First-principles data

## isolated Al_ad on Ir(111) (biaxial tension, ε = 1.5%)
r2SCAN+rVV10 results
remark: the program warned about an electronic state
nearest Ir neighbor distance at the minimum-energy binding site: 2.43 angstrom
Δz from the clean surface's topmost atom, at the most stable binding site: 1.77 angstrom
Bader charge at the most stable site: 1.50 e
adatom local spin magnetic moment, magnitude, by Hirshfeld analysis at the energetically most favorable site: 0.00 μB